Calculated properties

formula	symmetry	functional	result
LiCm(CO3)2	C2/c	r2SCAN meta-GGA	electron effective mass m* 16.00 m_e
MoPt12In3	P4/mmm, #123	r2SCAN meta-GGA	magnetic moment per atom 0.04 μB per atom
BaP3	P21/c	r2SCAN+rVV10	hole effective mass along [010] 0.89 m_e; m* of holes at 4° from the a-axis 1.0 m_e; hole effective mass at 4° from the c* axis 2.1 m_e
YCuOS	Pmmn, #59	r2SCAN shifted to the HSE06 gap	a-axis refractive index at 589 nm 2.49; index of refraction along b at a wavelength of 589 nm 2.44; refractive index along the c axis at 589 nm 2.44
C7H8S	P21/c, #14	r2SCAN+rVV10	average volume per atom 9.5 Å^3/atom
LaPd4As2	Cmmm, #65	r2SCAN meta-GGA	mean La Bader volume 21.1 Å3; mean Pd Bader volume 17.8 Å3; mean As Bader volume 18.0 Å3
Zn2Te3O7(TeO3)	Pnma	r2SCAN meta-GGA	O 2p PDOS per atom integrated over occupied states 5.1; mean energy of the filled oxygen 2p states measured from the valence band edge -3.06 eV
RhBO3	R-3c, #167	r2SCAN meta-GGA	band-gap shift per unit pressure 17.2 meV/GPa; theoretical volumetric deformation potential of the energy gap -3.78 eV; theoretical volume deformation potential of the minimum direct band gap -4.34 eV; bulk modulus −V(∂P/∂V) 220 GPa